electron-impact ion-pair formation from gas-phase BHBr2 giving BHBr⁺ and Br⁻ by ωB97M-V//ωB97X-D3(BJ) (remark: not checked against measurements) → thermochemical threshold energy at 0 K 8.52 eV
cleavage of free Rh(C2H4)(CO)⁺ into Rh(C2H4) and CO with the charge remaining on Rh(C2H4) by ωB97M-V//ωB97X-D3(BJ) (remark: not checked against measurements; a ground state's spin is unsure) → dissociation energy at 0 K 1.31 eV
the reaction CH3CH* → CH2CH* + H* on Co/Si-terminated CoSi(100) by rev-vdW-DF2 → C-H distance in the transition state (breaking bond) 1.78 Å, magnitude of the transition state's imaginary frequency (rigid slab) 530 cm-1, net Bader charge on the adsorbate in the transition state -0.84 e, zero-point correction to the forward barrier -0.10 eV
the gas-phase dissociative electron attachment e⁻ + GaHI2 → GaI2 + H⁻ by r2SCAN-D4//ωB97X-D3(BJ) (remark: not checked against measurements) → thermochemical threshold energy at 0 K 2.25 eV
uncovered (0001) face of ruthenium, C atom (bonded to O and Ru, and to 3 Ru of the surface; one of 3 alike) of intact adsorbed tricarbonyl(1,3-cyclohexadiene)ruthenium, coverage 0.99 per nm² by RPBE ΔSCF on r2SCAN+rVV10 geometries (remark: not checked against measurements; at best metastable, as a reacted form is lower) → core-level C 1s binding-energy shift (relative to C bonded to O and Ru in gaseous Ru(chd)(CO)3, after adding the adsorbate-free surface's work function) -2.47 eV
reaction GeH3(SH)(g) + e⁻ → GeH3⁺(g) + SH(g) + 2e⁻ by r2SCAN-D4//ωB97X-D3(BJ) (remark: not checked against measurements) → thermochemical threshold energy at 0 K 11.35 eV
substitutional hydrogen on an oxygen site, H_O, in amorphous indium gallium zinc oxide (In:Ga:Zn = 10:1:1), charge +1, with H bonded to Ga at 1.64 Å, In at 2.14 Å, and 2.64 Å from the nearest O by r²SCAN (remark: a learned potential made the glass; this method's wavenumbers just missed their lab check) → highest harmonic wavenumber of H 1610 cm-1, Bader charge of H -0.49 e
Cl/Al(100) with 18.9 Cl atoms nm⁻² adsorbed on the originally clean surface, removal of one surface atom as AlCl3(g), 1.27 nm² cell by r2SCAN+rVV10 (remark: not checked against measurements; a rebuilt layer, which a real surface needn't reach; an upper bound) → removal energy (at the easiest site found, with any ligands taken from the surface) -0.26 eV
gas-phase negative ion formation via e⁻ + MnH(CO)5 → Mn(CO)5⁻ + H by B2GP-PLYP-D3(BJ)//ωB97X-D3(BJ) (remark: not checked against measurements; the double hybrid and the other functionals disagree) → thermochemical threshold energy at 0 K -1.13 eV
pair of neutral Cs and Re atoms in vacuum, lowest electronic state found, classical scattering by the repulsive part of the potential, Cs striking Re at rest, by laboratory energy by scalar-relativistic r2SCAN (remark: not checked against measurements) → nuclear stopping cross section (at 171 eV) 486 eV Å², nuclear stopping cross section (at 514 eV) 952 eV Å², nuclear stopping cross section (at 1714 eV) 1830 eV Å², nuclear stopping cross section (at 5141 eV) 3080 eV Å²
Au(NH3)(OH)(H2O)2²⁺ (aq), square planar, singlet by B3LYP-D4/C-PCM with no outer waters → bond length from Au to ammonia 2.011 Å, bond length from Au to hydroxide 1.945 Å, shortest bond length from Au to water 2.060 Å, longest bond length from Au to water 2.077 Å
ordered Sc0.125Al0.875N (No. 8), interstitial iron atom (Fe_i), an ordered alloy, in the growth that favours it most, with chemical potentials relative to the elements of 0 eV for Fe by r2SCAN with HSE06 band edges (remark: a lower state may be missing; not checked against measurements) → formation energy with Fermi level in mid gap 4.62 eV
the reaction CHCHCHCCH* → CHCHCH* + CHC* on Si-terminated MnP-type RhSi(011) (axes b < a < c) by rev-vdW-DF2 (remark: this method missed its lab check) → activation barrier from the adsorbed reactant 1.35 eV
amorphous InGaZnO4, Ga atom (bonded to 4 O; 3.90 Å from the defect) at an O vacancy (charge 0; the missing O was bonded to 1 In and 2 Zn; nearest metals Zn at 1.9 Å, In at 1.9 Å, Zn at 2.3 Å, Ga at 2.8 Å and Ga at 3.0 Å) by LAK on r2SCAN geometries (remark: such values missed their lab check; a learned potential made the glass) → quadrupole coupling C_Q of ⁷¹Ga 11.3 MHz
Si(111), with one F on each top Si atom, etch step (*Si)2SiF2 → the surface without it + SiF2(g) (SiF2 leaving; once the site has reacted with 1 F2), 1.15 nm² cell by HSE06-D3(BJ)//r2SCAN+rVV10 (remark: r2SCAN+rVV10 missed its lab check on barriers; a lower path may exist; an adsorbed atom starts beneath the surface; other bonds change too) → reverse barrier (from the adsorbed products) 0.08 eV, overall barrier (largest rise from any state to a later one, desorption included) 2.66 eV
the gas-phase dissociative ionization e⁻ + TaH2Cl → TaH2 + Cl⁺ + 2 e⁻ by B2GP-PLYP-D3(BJ)//ωB97X-D3(BJ) (remark: not checked against measurements; a ground state's spin is unsure) → thermochemical threshold energy at 0 K 18.19 eV
reaction CHNH2* → CNH2* + H* on Ru/Si-terminated CsCl-type RuSi(110) by RPBE//rev-vdW-DF2 → activation barrier from the adsorbed reactant 0.81 eV
the gas-phase reaction Al(N(CH3)2)(C2H5)2 → Al(N(CH3)2) + CH3CH2CH2CH3 by optB88-vdW//PBE0-D3(BJ) (remark: not checked against measurements) → reaction enthalpy at 298 K 89.3 kJ/mol
elementary step CH3CH* + * → CH2CH* + H* on C54-TiSi2(111) with Si termination by harmonic transition-state theory on RPBE//rev-vdW-DF2 → log10 of the forward rate constant in s⁻¹ (200 °C) 6.3, log10 of the forward rate constant in s⁻¹ (300 °C) 7.5, log10 of the forward rate constant in s⁻¹ (400 °C) 8.3, log10 of the backward rate constant in s⁻¹ (300 °C, per site at unit coverages) 8.3
Ta(CH3C(CH2)(CH3)N) adsorbed on Al-terminated Al3Ta(110) by rev-vdW-DF2 (remark: this method missed its lab check) → formation energy (against Ta(s), CH4(g), NH3(g) and H2(g)) 3.54 eV
amorphous HfO2 film surface with an areal OH density of 6.7/nm², reaction O-H* + Hf(NMe2)4 → O-Hf(NMe2)3* + HNMe2 (Hf(NMe2)4 = tetrakis(dimethylamido)hafnium) at a full inhibitor layer of chlorotrimethylsilane (bound by SiMe3Cl + H* → SiC3H9* + HCl; 2.5 per nm²), 1.19 nm² cell, gas at 10 Pa by transition-state theory on optB88-vdW//r2SCAN+rVV10 (remark: not checked against measurements; a surface atom is drawn up, over an unknown barrier; from a constrained structure, not a true saddle; one patch of a glass that a learned potential made; the true top may be higher; with estimated vibrations) → log10 of the net rate per site in s⁻¹, ignoring competing reactions (150 °C) -10.2, log10 of the net rate per site in s⁻¹, ignoring competing reactions (250 °C) -9.3, log10 of the net rate per site in s⁻¹, ignoring competing reactions (350 °C) -8.6
amorphous multicomponent oxide with In, Ga and Zn cations in a mole ratio of 4:2:3, O atom (neighbours Ga at 1.89 Å (which has 4 O), In at 2.08 Å (5 O), In at 2.21 Å (6 O); H at 1.86 Å; 1.86 Å from the defect) at interstitial H (charge 0; as H on metal; nearest metals In at 2.0 Å, In at 2.2 Å, Ga at 2.3 Å, In at 2.5 Å and In at 3.3 Å) by LAK on r2SCAN geometries (remark: a learned potential made the glass; this form is never the stable one in HSE06) → net s spin on the atom (in its PAW sphere) 0.009 electrons, net p spin on the atom (in its PAW sphere) 0.193 electrons
metal-ferroelectric-metal stack of (111)-oriented Pca2_1 Hf0.5Zr0.5O2 and Rh(111) electrodes at zero bias, 6 cation planes thick, ordered alloy, fcc Rh strained to fit the film, abrupt single-domain model, polarization counted from cubic fluorite, polarized from bottom to top, with one O vacancy in the outermost layer at the bottom interface, one per 45 Å², neutral cell, planes counted from the interface that the polarization points away from by r2SCAN+rVV10 (remark: not checked against measurements) → mean cation Bader charge in cation plane 1 2.52 e, mean cation Bader charge in cation plane 2 2.67 e, mean cation Bader charge in cation plane 3 2.67 e, mean cation Bader charge in cation plane 4 2.67 e, mean cation Bader charge in cation plane 5 2.67 e, mean cation Bader charge in cation plane 6 2.54 e
monoclinic ZrO2, magnesium incorporated on the zirconium sublattice (Mg_Zr), in its lowest form at each charge by r²SCAN (remark: not checked against measurements) → lowest principal value of the elastic dipole (positive if it expands the crystal) (charge 0) -6.2 eV, middle principal value of the elastic dipole (positive if it expands the crystal) (charge 0) -0.8 eV, highest principal value of the elastic dipole (positive if it expands the crystal) (charge 0) 5.2 eV